crystal; symmetry; case; method; remark; result
Si/C co-substituted wurtzite Al0.75Sc0.25N (4.17% of cation sites Si, 4.17% of anion sites C); -; fully relaxed, one Al34Sc12Si2C2N46 SQS, lowest unconstrained polarization switching pathway found for 48 f.u.; r2SCAN+rVV10; -; "volume per cation site (at the transition state) 22.73 Å³; c/a ratio (at the transition state) 1.535; theoretical band gap (at the transition state) 3.07 eV"
near-interface Si dangling bond (back bonds: 2 Si, 1 O) in Al2O3 on Si(001); -; 0.6 Å into the Si from interface 1, the upper (001) face of Si against Al2O3, total charge 0, reaction: Si-H + NH3 → Si-NH2 + H2; HSE06; "one path at one site in one model; the bonds that change differ from those named; not checked against measurements"; "energy of the initial state relative to the neutral passivated site alone and NH3 in the gas 0.37 eV; energy of the transition state relative to the neutral passivated site alone and NH3 in the gas 1.43 eV"
breaking of the Si–H bond in SiH2(OH)-H by aqueous OH⁻; -; 3 extra explicit H2O, [etchant] = 1 M, associative pathway; DLPNO-CCSD(T)/CBS//B3LYP-D4 plus ωB97M-V/SMD solvation; this method missed its lab check; "Gibbs energy barrier at 25 °C (largest rise from the reactants or any minimum reached first) 65.4 kJ/mol; log10 of the Eyring rate per bond in s⁻¹ (25 °C, 1 mol/L of etchant) 1.3"
near-interface Ga dangling bond backed by three As, Al2O3 on In0.5Ga0.5As(110); -; 1.2 Å into the In0.5Ga0.5As from interface 1, the upper (110) face of In0.5Ga0.5As against Al2O3, total charge +1, reaction: Ga-H → bare Ga + H in a nearby bond; r2SCAN; "one path at one site in one model; the bonds that change differ from those named; not checked against measurements"; "energy of the transition state relative to the neutral passivated site alone and a hole at the valence edge of In0.5Ga0.5As 1.26 eV; energy of the final state relative to the neutral passivated site alone and a hole at the valence edge of In0.5Ga0.5As 1.05 eV"
amorphous Y2O3; -; reaction Y-O + H2 → Y-H + H-O of one molecule with one Y-O bond, at one 2.29 Å bond picked for a low transition state, with the attacked Y bonded to 6 O, and the leaving O to 3 Y at angles of 104° and 151° to the bond; r2SCAN on r2SCAN+rVV10 geometries; "the same calculation in r2SCAN+rVV10 missed its lab check on reaction energies; a learned potential made the glass; other bonds change too; the search is unsure in glasses with a metal; the attacked bond doesn't fully break"; reaction energy (from the free gas and the empty glass, negative if favourable) 0.08 eV
an O vacancy near the interface of HfO2/SiO2 on Si0.75Ge0.25(001) strained to Si; -; 1.3 Å into the amorphous SiO2 from interface 1, the upper (001) face of Si0.75Ge0.25 against SiO2, at a site bonded to 2 Si; HSE06; one site in one model; "net spin moment (charge state 0) 0.00 μB; shortest distance across the vacancy, Si-Si (charge state 0) 2.62 Å"
HfO2/SiO2 on Si(001); -; "Si dangling bond (backed by two Si and one O) (charge +1; 1.0 Å into the Si from the Si/SiO2 interface at the channel's upper face; nearest its centre are Si at 0.0 Å, O at 1.6 Å and Si at 2.3 Å) in a stack"; PBEsol on HSE06 geometries; "atoms' shifts narrowly missed their lab check; one small model of the interface"; initial-state Si 2p binding-energy shift caused by the defect (one atom 4.0 Å from the defect's centre) 0.27 eV
amorphous In-Ga-Zn oxide (In:Ga:Zn = 2:3:1); -; "O atom (bonded to 2 In and 1 Ga; 3.27 Å from the defect) at an O vacancy holding one H (charge +1; as H on metal; the missing O was bonded to 2 In and 2 Ga; nearest metals Ga at 1.9 Å, In at 2.3 Å, Ga at 2.5 Å, In at 2.8 Å and Ga at 3.6 Å)"; LAK on r2SCAN geometries; "such values missed their lab check; a learned potential made the glass"; quadrupole coupling C_Q of ¹⁷O 5.22 MHz
SiCl3F(a) → SiCl2F(a) + Cl(a) on Ti5Si3(0001)-Si/Ti; -; -; optB88-vdW//rev-vdW-DF2; "the same calculation in rev-vdW-DF2 missed its lab check; the program warned about an electronic state; the barrier may be too low, as DFT didn't follow the whole path"; "activation barrier from the adsorbed reactant 0.00 eV; energy of the transition state relative to the gas-phase reactant -2.37 eV"
gaseous In(OiPr)3; -; name: triisopropoxoindium; binary-encounter-Bethe (BEB) theory on G0W0 levels//ωB97X-D3(BJ); not checked against measurements; "total electron-impact ionization cross section at 10 eV 0.0503 Å²; total electron-impact ionization cross section at 12 eV 1.06 Å²; total electron-impact ionization cross section at 15 eV 4.18 Å²; total electron-impact ionization cross section at 20 eV 11.9 Å²; total electron-impact ionization cross section at 30 eV 23.4 Å²; total electron-impact ionization cross section at 50 eV 33.4 Å²"
isolated neutral Fe–Ge atom pair; -; lowest-energy state found, zero impact parameter, as a function of c.m. collision energy; scalar-relativistic CCSD(T); "not checked against measurements; a point of its curve is missing"; distance of closest approach (at 100 eV) 0.996 Å
orthorhombic hafnium dioxide (HfO2); No. 29; defect pair of a substitutional Ta impurity at the Hf site and a substitutional Y impurity at the Hf site (Ta_Hf–Y_Hf), lowest-energy configuration for each charge state; HSE06; "the supercell may bias an open shell's anisotropy; not checked against measurements"; "transition level above the valence band top at a hydrostatic volume change of -1.5% (+1/0) 0.444 eV; transition level above the valence band top at a hydrostatic volume change of +1.5% (+1/0) 0.467 eV; transition level above the valence band top at -2% biaxial strain in the (001) plane (+1/0) 0.449 eV; transition level above the valence band top at +2% biaxial strain in the (001) plane (+1/0) 0.448 eV; transition level above the valence band top at -1% strain under uniaxial stress along [100] (+1/0) 0.477 eV; transition level above the valence band top at +1% strain under uniaxial stress along [100] (+1/0) 0.438 eV"
reaction Ir(CH2CHCH2)3* + O* → Ir(CH2CHCH2)2(CH2CCH2)* + OH* on Ir(211) precovered with 7.7 O per nm²; -; surface cell area 1.82 nm²; rev-vdW-DF2; "this method missed its lab check on clean surfaces' barriers; the surface itself rearranges; the layer rearranges into a higher form than its reference, and a lower one may exist"; activation barrier from the separately adsorbed reactants 0.86 eV
the aqueous oxidation of the Si-H bond of Si(SiH3)3-H (a cluster model of silicon) by Cl2; -; 3 further explicit waters, etchant at 1 mol/L; ωB97M-V/SMD//B3LYP-D4; this method missed its lab check; "Gibbs energy of the reactant complex relative to the separated reactants (25 °C) 28.2 kJ/mol; Gibbs energy of the product complex relative to the separated reactants (25 °C) -290.1 kJ/mol"
GaAlSb2; P-4m2; Mo on Al's site, an ordered alloy; DD-RSH-CAM; -; "highest stable charge 1 e; lowest stable charge -1 e"
gas-phase reaction RhF6 + CH3CH2OH → Rh(CH3CH2O)F5 + HF; -; -; ωB97M-V//ωB97X-D3(BJ); "this method missed its lab check on transition metals' reaction enthalpies; spin-contaminated; a ground state's spin is unsure; a species has a lower, rearranged form"; "reaction enthalpy at 298 K -151.7 kJ/mol; Gibbs energy of reaction at 100 °C and 1 bar -151.8 kJ/mol; Gibbs energy of reaction at 200 °C and 1 bar -151.7 kJ/mol; Gibbs energy of reaction at 300 °C and 1 bar -151.8 kJ/mol; Gibbs energy of reaction at 400 °C and 1 bar -152.0 kJ/mol"